Computed values

r²SCAN+rVV10 run on monoclinic TeCl (C2/m, #12) finished: heat of formation = -0.49 eV atom⁻¹
DFT (r2SCAN) run on GdCd3 (P63/mmc) finished: heat of formation = -0.30 eV atom⁻¹
r²SCAN+rVV10 run on monoclinic TaS3 (C2/m, #12) finished: heat of formation = -0.96 eV atom⁻¹
DFT (r2SCAN) run on Dy2Al3Si2 (C2/m) finished: heat of formation = -0.59 eV atom⁻¹
DFT (r2SCAN) run on MgZn2P2 (P-3m1) finished: heat of formation = -0.49 eV atom⁻¹
r²SCAN+rVV10 run on SiPN3 (Pmn21) finished: heat of formation = -0.82 eV atom⁻¹
DFT (PBEsol) run on tetragonal MnGa (I4_1/amd, #141) finished: heat of formation = -0.04 eV atom⁻¹
DFT (r2SCAN) run on MnGa2Se4 (I-4) finished: heat of formation = -0.79 eV atom⁻¹
DFT (r2SCAN) run on rhombohedral Fe8Al3 (R-3m, #166) finished: heat of formation = -0.17 eV atom⁻¹
r²SCAN+rVV10 run on hexagonal SrPd5 (P6/mmm, #191) finished: heat of formation = -0.36 eV atom⁻¹
r²SCAN+rVV10 run on PbCl2-type BaBr2 finished: heat of formation = -2.56 eV atom⁻¹; vs lab value: formation enthalpy = -754.5 kJ/mol (C23, 298 K)
DFT (r2SCAN) run on trigonal ScCo3Al2 (P-3m1, #164) finished: heat of formation = -0.44 eV atom⁻¹
r²SCAN+rVV10 run on orthorhombic Ba5As2O2 (Ima2, #46) finished: heat of formation = -2.01 eV atom⁻¹
DFT (r2SCAN) run on monoclinic CrP4 (C2/c, #15) finished: heat of formation = -0.32 eV atom⁻¹
DFT (r2SCAN) run on tetragonal AlAsO4 (I4_1md, #109) finished: heat of formation = -2.15 eV atom⁻¹; vs lab value: AlAsO4 (P3121): formation enthalpy = -2.4721 eV/atom (298.15 K)
DFT (r2SCAN) run on cubic BaSnO3 finished: heat of formation = -2.46 eV atom⁻¹